DFT results

formula & symmetry & system & functional & result & experimental value \\
\hline
Mg6CoO8 & Fm-3m & - & r²SCAN+U & theoretical lowest direct bandgap 2.33 eV & - \\
Bi$_4$Ti$_3$O$_{12}$ (BIT) & I4/mmm, tetragonal & - & hybrid DFT (HSE06) & high-frequency dielectric constant ε$_∞$ 6.36; refractive index 2.52; double refraction 0.121; reflectivity below the band gap 0.187; α$_e$ 36.4 Å³ per formula unit & Bi4Ti3O12 (phase not stated): refractive index 2.6725 (at 589 nm) \\
BeCd$_3$Te$_4$ & I-42m, tetragonal & CB electrons & r²SCAN+SOC & maximum S²σ/τ at 300 K 1.4 ×10¹⁰ W/(m K² s); maximum S²σ/τ at 600 K 8.0 ×10¹⁰ W/(m K² s); maximum S²σ/τ at 900 K 23 ×10¹⁰ W/(m K² s) & - \\
Al$_4$InSb$_5$ & Imm2, orthorhombic & at 600 K & r²SCAN+rVV10 & force from third-order IFCs as % of that from second-order IFCs at classical thermal displacements 24; four-phonon share of heat-carrying phonon scattering in per cent 23; percent of lattice heat conduction due to interband phonon tunneling 2 & - \\